First-principles data

With SCAN0, we obtain for Ra2SrCd6As6 [#162] (remark: doubtful: it includes the strain energy of another functional's geometry) an energy of mixing from RaCd2As2 and SrCd2As2 in the P-3m1 structure of 11.49 meV/atom.